First-principles data

When Tl₂Al₂SSe₃ in P3m1 (-1.6% uniaxial strain along [1-100]) is calculated with PBE+D3(BJ), the average Poisson strain is 0.414 %.

When ordered Cd₀.₅Zn₀.₅Te in P3m1 (+0.75% biaxial strain in the (0001) plane) is calculated with PBEsol+D3, the V/N is 30.2 Å3/atom.

We ran RPBE on Sr₂HfSnO₆ in P4/mmm (remark: doubtful: it includes the strain energy of another functional's geometry) and found that its formation energy is -2.64 eV atom⁻¹.

We ran DFT (PBEsol) on YInV2O8 in I-4 and found that its calculated direct gap E_g,dir is 2.041 eV.

We ran HSE06@PBE on GaAlBAs₃ in C222₁ and found that its calculated direct gap E_g,dir is 1.806 eV.

We ran r²SCAN+D3(BJ) on CuLi2F3 in Immm (at 4.5 GPa) and found that its m_e* is 0.73 mₑ.

When InGa₂Al₃As₆ in Pm (+3% shear strain between [010] and [001]) is calculated with DFT (PBEsol), the mean distance to the closest neighbouring atom is 2.468 angstrom, the minimum first-shell coordination distance d_min of In is 2.573 angstrom and the maximum first-shell bond length around indium is 2.608 angstrom.

When BiCl₃ in Pm-3m (-1% biaxial strain in the (001) plane) is calculated with DFT-LDA, the calculated direct gap E_g,dir is 0.876 eV.

When ordered Hf₀.₂₅Zr₀.₇₅O₂ in Amm2 (at 5 GPa) is calculated with DFT (PBE), the a-axis lattice constant is 3.590 angstrom, the unit-cell parameter b is 7.177 angstrom, the cell length c is 10.38 angstrom, the mass per unit volume is 7.203 g/cm3, the mean distance to the closest neighbouring atom is 2.073 angstrom and the minimum first-shell coordination distance d_min of O is 2.064 angstrom.

When MgCdZnTe3 in P3m1 is calculated with PET-OMAD-S+D3(BJ) (machine-learned potential), the lowest ω_opt(Γ) (< 0 if imaginary) is 17.54 1/cm.

We ran PET-OMAD-S (machine-learned potential) on Zr₂CN in R-3m (-0.75% uniaxial strain along [11-20]) and found that its V/N is 12.2 Å3/atom.

When RuCoSi₄ in R-3m (at 6 GPa) is calculated with r2SCAN meta-GGA, the a-axis lattice constant is 3.679 angstrom, the cell length c is 20.37 angstrom, the mass per unit volume is 5.683 g/cm3, the mean distance to the closest neighbouring atom is 2.282 angstrom, the minimum first-shell coordination distance d_min of Ru is 2.423 angstrom and the maximum first-shell bond length around ruthenium is 2.536 angstrom.